crystal	space group	system	functional	surface energy [J/m2]
Y₂CuGeBi	P6₃/mmc	(10-11) slab	r2SCAN	1.14
Hf₂InN	P6₃/mmc	(20-21) slab	r2SCAN	1.63
Y₂NiIn₂Sn₄	Cmmm	(150) slab, spin polarisation off	r2SCAN	0.89
Ta8Mn	I4/mmm	(110) surface	r2SCAN	2.44